formula; space group; case; functional; volume [Å³ per atom]
ordered PtS0.5Se0.5; P-4m2; uniaxial [110] strain of -3%; DFT-PBEsol; 20
W3P; Pm-3n; -; DFT-PBEsol; 15